Rb5I4Br in Immm by r2SCAN+rVV10 → dNN(Rb–Br) 3.47 Å, dNN(Rb–I) 3.61 Å
ScHfZn4 in Pmmm by DFT-r2SCAN → nearest-neighbour Zn–Zn distance 2.47 Å, dNN(Hf–Zn) 2.93 Å, dNN(Sc–Zn) 2.94 Å
Sr2B5O9(OH) in P21/c by DFT-r2SCAN → dNN(H–O) 0.96 Å, dNN(B–O) 1.33 Å, dNN(Sr–O) 2.52 Å
Eu3YV4O16 in C222 by DFT-r2SCAN → dNN(V–O) 1.71 Å, dNN(Y–O) 2.32 Å, dNN(Eu–O) 2.34 Å
K2ZnGeF6 in R-3 by DFT-r2SCAN → dNN(Zn–F) 2.03 Å, dNN(Ge–F) 2.21 Å, dNN(K–F) 2.73 Å
Cu2SiS3 in Fdd2 by DFT-r2SCAN → dNN(Si–S) 2.09 Å, dNN(Cu–S) 2.27 Å
Bi3ScCr2O12 in C2/c by DFT-r2SCAN → dNN(Cr–O) 1.60 Å, dNN(Sc–O) 2.07 Å, dNN(Bi–O) 2.13 Å
AgCdAsTe3 in Cc by r2SCAN+rVV10 → dNN(As–Te) 2.62 Å, dNN(Ag–Te) 2.77 Å, dNN(Cd–Te) 2.79 Å
Rh4Pt3Sn in C2/m by DFT-r2SCAN → dNN(Rh–Pt) 2.72 Å, dNN(Rh–Sn) 2.76 Å
Fe19Ge12 in C2 by DFT-r2SCAN → dNN(Fe–Ge) 2.40 Å, nearest-neighbour Fe–Fe distance 2.47 Å
C15H9BrCrO3 in P-1 by r2SCAN+rVV10 → dNN(H–C) 1.08 Å, dNN(C–O) 1.16 Å, nearest-neighbour C–C distance 1.38 Å, dNN(Cr–C) 1.82 Å, dNN(C–Br) 1.90 Å
NpHCl2 in P63/mmc by r2SCAN+rVV10 → dNN(Np–H) 2.25 Å, dNN(Np–Cl) 2.87 Å
La5NbN6 in C2/m by DFT-r2SCAN → dNN(Nb–N) 2.21 Å, dNN(La–N) 2.50 Å
CaLa2O2 in I4/mmm by r2SCAN+rVV10 → dNN(La–O) 2.38 Å, nearest-neighbour Ca–Ca distance 4.15 Å
Ba2GeBiAs in P21/m by r2SCAN+rVV10 → dNN(Ge–As) 2.39 Å, dNN(Ge–Bi) 2.88 Å, dNN(Ba–As) 3.13 Å
Th2Zn17-type Sm2Zn17 by DFT-r2SCAN → nearest-neighbour Zn–Zn distance 2.53 Å, dNN(Sm–Zn) 3.09 Å
V2Co3Rh3 in Pmmm by DFT-r2SCAN → dNN(Co–Rh) 2.56 Å, nearest-neighbour Co–Co distance 2.57 Å, dNN(V–Rh) 2.57 Å
Ce6Mg23Si in Fm-3m by DFT-r2SCAN → dNN(Ce–Si) 2.97 Å, nearest-neighbour Mg–Mg distance 2.98 Å
AgNb2O6 in P21/c by DFT-r2SCAN → dNN(Nb–O) 1.86 Å, dNN(Ag–O) 2.16 Å
Pa2GeSbH2 in P-3m1 by DFT-r2SCAN → dNN(Pa–H) 2.29 Å, dNN(Pa–Ge) 2.93 Å, dNN(Sb–H) 3.10 Å
Ca6In5Ge in Cmmm by DFT-r2SCAN → dNN(Ca–Ge) 3.16 Å, dNN(Ca–In) 3.20 Å
Cu2HfSe3 in P21/m by r2SCAN+rVV10 → dNN(Cu–Se) 2.45 Å, dNN(Hf–Se) 2.50 Å
Na5SrTaP4 in Cc by DFT-r2SCAN → dNN(Ta–P) 2.38 Å, dNN(Na–P) 2.85 Å, dNN(Sr–P) 3.01 Å
Ta11Ga4 in P2/m by DFT-r2SCAN → nearest-neighbour Ta–Ta distance 2.55 Å, dNN(Ta–Ga) 2.65 Å, nearest-neighbour Ga–Ga distance 2.70 Å
C12H13CdCl2N5 in P-1 by r2SCAN+rVV10 → dNN(C–H) 1.08 Å, nearest-neighbour N–N distance 1.30 Å, dNN(C–N) 1.33 Å, dNN(Cd–N) 2.28 Å, dNN(H–Cl) 2.39 Å, dNN(Cd–Cl) 2.47 Å
Y4ZnSb in F-43m by DFT-r2SCAN → dNN(Y–Zn) 3.03 Å, dNN(Y–Sb) 3.04 Å
Pd2Te3Se in C2/m by r2SCAN+rVV10 → dNN(Pd–Se) 2.53 Å, dNN(Pd–Te) 2.66 Å
FePd5Pt6 in Immm by DFT-r2SCAN → dNN(Pd–Pt) 2.70 Å, dNN(Fe–Pt) 2.71 Å, nearest-neighbour Pd–Pd distance 2.73 Å
Nb6FeSn in Pm-3 by DFT-r2SCAN → nearest-neighbour Nb–Nb distance 2.50 Å, dNN(Nb–Fe) 2.89 Å, dNN(Nb–Sn) 2.94 Å
ZnRuSbO6 in P42nm by DFT-r2SCAN → dNN(Ru–O) 1.94 Å, dNN(Sb–O) 1.98 Å, dNN(Zn–O) 2.05 Å
CuTeBr in P21/c by r2SCAN+rVV10 → dNN(Cu–Br) 2.36 Å, dNN(Cu–Te) 2.55 Å
TiMo2 in I4/mmm by DFT-r2SCAN → nearest-neighbour Mo–Mo distance 2.66 Å, dNN(Ti–Mo) 2.77 Å